[r2SCAN+rVV10] YCCl in C2/m, anion: C: reaction energy for hydrolysis to CH₄ = -3.94 eV per H₂O